DFT results

BaCa2MgSnSiO8 [P3] by LDA (remark: doubtful: it includes the strain energy of another functional's geometry) → energy of mixing ΔE_mix (reference states: BaCa2MgSi2O8 and BaCa2MgSn2O8, both in space group P-3) 30.04 meV per atom